formula	space group	system	theory	remark	A_iso(¹⁷⁷Hf) [MHz]	dipolar ¹⁷⁷Hf hyperfine coupling constant T (A∥ = a_iso + 2T) [MHz]
monoclinic HfO2	No. 14	V_Hf, charge -1, spin 1/2, about C1 symmetry, nucleus: Hf with 7 O at 1.91 to 2.73 Å, 2.73 Å from the atom with the most spin	DD-PBE0 on HSE06 geometries	the state is in doubt; the isotropic part lacks core polarization	-4.05	-0.19